DFT results

crystal	symmetry	case	method	remark	result
a-Ga-Zn-O (cation ratio Ga:Zn = 2:1)	-	Zn atom (bonded to 4 O; 3.93 Å from the defect) at an O vacancy holding one H (charge +1; as H on metal; the missing O was bonded to 2 Ga and 1 Zn; nearest metals Zn at 1.9 Å, Ga at 2.0 Å, Ga at 2.5 Å, Ga at 3.1 Å and Ga at 3.2 Å)	r²SCAN	such values missed their lab check; a learned potential made the glass	⁶⁷Zn NMR quadrupolar coupling parameter C_Q -26.5 MHz; quadrupolar asymmetry parameter η$_Q$ 0.30
CH$_3$OH(a) → CH$_3$(a) + OH(a) on oxygen-precovered iridium (111) at 9.7 O nm⁻²	-	1.03 nm² cell	harmonic transition-state theory on optB88-vdW//rev-vdW-DF2	the same calculation in rev-vdW-DF2 missed its lab check on clean surfaces' barriers; the layer rearranges into a higher form than its reference, and a lower one may exist; the barrier may be too high, as the path starts above the reactants' lowest state; the search may have missed a lower arrangement of the layer	log10 k$_{fwd}$ (s⁻¹) at 200 °C -10.2; log10 k$_{fwd}$ (s⁻¹) at 300 °C -6.1; log10 k$_{fwd}$ (s⁻¹) at 400 °C -3.2; log10 of the reverse rate constant in s⁻¹ at 300 °C, per site at unit coverages -0.7
Al(C2H5)(acac) adsorbed on Al/Cu-terminated η2-CuAl(001) (axes b < c < a)	-	acac: acetylacetonate	rev-vdW-DF2	-	shortest Al–Cu bond length between adsorbate and surface 2.40 angstrom; nearest-neighbour distance from adsorbate Al to surface Al 2.85 angstrom; shortest C–Al bond length between adsorbate and surface 2.11 angstrom; shortest O–Al bond length between adsorbate and surface 1.88 angstrom; adsorbate Al–C bond length 1.97 angstrom; max. C-C bond length (adsorbate) 1.54 angstrom
bare Al(111)	-	ordered monolayer of the carboxylic acid C19H38O2 (R-COOH → RCOO* + ½ H2, R = octadecyl), 4.15 molecules per nm², 2 per cell	BEEF-vdW on rev-vdW-DF2 geometries	this kind of calculation missed its lab check; such changes were mostly too negative; a thicker slab binds a little more weakly	ΔΦ -1.50 eV
As dangling-bond centre with one As, one Ga and one In neighbour near the interface of Al$_2$O$_3$ and As-terminated In$_{0.5}$Ga$_{0.5}$As(001)	-	1.3 Å into the In0.5Ga0.5As from interface 1, the upper As-terminated (001) face of In0.5Ga0.5As against Al2O3, total charge 0, reaction: As-H → bare As + H on a nearby anion	r2SCAN + harmonic transition-state theory	one path at one site in one model; the products have a lower arrangement; only H's modes are counted; no tunnelling; not checked against measurements	k$_H$/k$_D$ for the reverse reaction at 125 °C 4.2; k$_H$/k$_D$ for the reverse reaction at 400 °C 2.4
aqueous cleavage of the Si-O bond of Si(OH)2-O in the ring Si(OH)2O(SiH2O)4 (a cluster model of SiO2) by HF2⁻ with NH4⁺	-	3 further explicit waters, etchant at 1 mol/L, its parts already together, associative path	r2SCAN-D4/SMD//B3LYP-D4	this method missed its lab check	ΔG of the reactant complex vs. separated reactants (25 °C) 2.5 kJ/mol; G(TS1) − G(separated reactants) for Si–F formation at 25 °C 37.9 kJ/mol; free-energy difference at 25 °C (first intermediate, an adduct, minus separated reactants) 19.5 kJ/mol; G$_{rel}$ of intermediate 2 (adduct, 25 °C, reference: reactants at infinite separation) 25.2 kJ/mol; ΔG‡ for Si-O bond cleavage via TS3 measured from the separated reactants at 25 °C 36.5 kJ/mol; Gibbs free energy of the product complex relative to the separated reactants at 25 °C 3.4 kJ/mol
2H-WSe2 (P63/mmc) with V on 12.5% of the W sites (2.0×10²¹ cm⁻³)	-	bulk layered crystal, periodic array of neutral dopants, at the undoped r2SCAN+rVV10 lattice, no spin-orbit coupling	r2SCAN on r2SCAN+rVV10 geometries	not checked against measurements	Bloch character of the unfolded band at the Fermi energy 80 %; V-derived fraction of the band at the Fermi level E$_F$ 25 %; replaced-atom character of the undoped band at the Fermi surface 9.4 %
wurtzite aluminum nitride	#186	(Si$_{Al}$–Hf$_{Al}$) defect complex, charge +1, spin 1/2, about C1 symmetry, nucleus: Al with 4 N at 1.87 to 1.90 Å, 3.03 Å from the atom with the most spin	PBEsol on HSE06 geometries	sensitive to the k-mesh	quadrupole coupling constant C$_Q$(²⁷Al) -3.70 MHz; Voronoi spin population of the atom 0.017 electrons
the reactant complex of the gas-phase abstraction AlH(CH3)2 + Br → AlH(CH2)(CH3) + HBr	-	doublet	r2SCAN-D4//ωB97X-D3(BJ)	not checked against measurements	enthalpy relative to the separated reactants at 298 K -154.1 kJ/mol
bixbyite In2O3	Ia-3	N on O's site next to Si on In's site, charge +4, C1 symmetry, local vibrational mode: the 6th highest of 6 found about its light atoms	r²SCAN	the defect has a further local mode, which wasn't calculated; may lie within the host's longitudinal optical band	proportion of the vibrational mode's kinetic energy localised on the nitrogen of the defect 0.32; modal KE fraction (O neighbour, 1.49 Å from defect N) 0.21; proportion of the vibrational mode's kinetic energy localised on the silicon of the defect 0.17; mode KE fraction on one nearby O 0.06; modal KE fraction (O neighbour, 1.65 Å from defect Si) 0.04; angle between ⟨111⟩ and the displacement of the defect N atom 13 deg
6-layer MoS$_2$ stacked AbA BcB AbA BcB CaC BcB from bottom to top	-	sites lettered from the bottom, anions in capitals	rev-vdW-DF2	not checked against measurements	energy of the valence band top measured from the vacuum level above -5.507 eV; E$_{CBM}$ − E$_{vac}$ (top side) -4.602 eV
P interstitial in a-Ta$_{40}$W$_{35}$Si$_{25}$	-	relaxed from the largest voids, mean over sites	RPBE on r2SCAN geometries	not checked against measurements; a learned potential made the glass; the glass settled further at some sites	insertion energy relative to bulk P -0.50 eV